{"formula": "Al on the Mo site at the tetragonal MoSi2(110)/Si-terminated 3C-SiC(111) coincidence interface", "case": "Mo-site substitutional solute 3.4 Å off the interface plane, 1 solute per 0.71 nm², 4:9 surface-cell ratio, 0.1° in-plane rotation, SiC under -2% and -2.3% strain", "xc": "r2SCAN", "remark": "not checked against measurements; an idealized interface, with no sites tried inside the SiC", "ΔE_seg from a substitutional site in bulk MoSi2 (negative = attractive) [eV]": -1.02}